According to HSEsol, Nb1 S6 Se2 W3 in #44 (remark: doubtful) has a DOS within ~0.4 eV of E_F of 0.196 states/eV per atom. At the WC level, a neutral Sb vacancy defect (VSb) in Pd3 S2 Sb2 in #199 (28-atom cell) shows a DOS within ~0.4 eV of E_F of 0.316 states/eV per atom. At the r²SCAN level, a neutral Ti vacancy defect (VTi) (site 1 of 3) in Al2 C2 Cr1 Ti3 in #156 (32-atom cell) shows a DOS within ~0.4 eV of E_F of 0.439 states/eV per atom, a spin polarization around the Fermi energy of 13.26 % and a maximum atom-resolved spin moment of 1.889 Bohr magnetons. At the HSE06+D3(BJ) level, a Zr atom occupying a Ta lattice site (ZrTa) in C1 Sb2 Ta2 in #166 (1 in 14) shows a DOS within ~0.4 eV of E_F of 0.367 states/eV per atom. At the GGA-PBEsol level, a Ge atom occupying a C lattice site (GeC) in antiperovskite Ni3ZnC (1 in 8) (remark: doubtful: the cell isn't fully relaxed) shows a DOS within ~0.4 eV of E_F of 0.526 states/eV per atom. At the HSE06 level, a Nb atom occupying a Ta lattice site (NbTa) (site 2 of 3) in Li2 N5 Ta3 in #12 (5.56% Nb) shows a DOS within ~0.4 eV of E_F of 0.090 states/eV per atom. According to r²SCAN, B substituting for Ge in Cu2GeTe3 in Cm (1 in 5) has a DOS within ~0.4 eV of E_F of 0.239 states/eV per atom. At the GGA-PBEsol level, Nb substituting for Zr in ZrPd7As2 in I4/mmm (1 in 5) shows a DOS within ~0.4 eV of E_F of 0.458 states/eV per atom. At the HSE06 level, In4 Pd2 Rh1 in #139 shows a DOS within ~0.4 eV of E_F of 0.380 states/eV per atom. According to HSE06, La8 S1 Sb2 Se1 Te4 in #12 has a DOS within ~0.4 eV of E_F of 0.410 states/eV per atom. According to MS1, a neutral O interstitial defect (O_i) in In1 Mg5 Zn2 in #69 (32-atom cell) has a DOS within ~0.4 eV of E_F of 0.365 states/eV per atom. At the GGA-PBEsol level, a neutral Ag antisite on the In site (AgIn) in Ag1 In1 Mg3 in #221 (30-atom cell) shows a DOS within ~0.4 eV of E_F of 0.332 states/eV per atom.